At the r2SCAN+rVV10 level, RaTe2 [I4/mcm] shows an energy separation ΔE to the next valence band of 0.97 eV.
According to r2SCAN, TiCs2Ge3O9 [P63/m] has an energy separation ΔE to the next valence band of 0.00 eV.
At the r2SCAN level, AgYF4 [Cmmm] shows an energy separation ΔE to the next valence band of 0.29 eV.
According to r2SCAN+rVV10, Cs2P2S6 [Immm] has an energy separation ΔE to the next valence band of 0.12 eV.
At the r2SCAN+rVV10 level, AcKTe2 [P63/mmc] shows an energy separation ΔE to the next valence band of 0.00 eV.
According to r2SCAN+rVV10, lead monoxide (PbO) [Imm2] has an energy separation ΔE to the next valence band of 0.50 eV.
At the r2SCAN level, potassium zinc pyrophosphate (K2ZnP2O7) [P42/mnm] shows an energy separation ΔE to the next valence band of 0.00 eV.
At the r2SCAN+rVV10 level, CdHo2S4 [Fd-3m] shows an energy separation ΔE to the next valence band of 0.00 eV.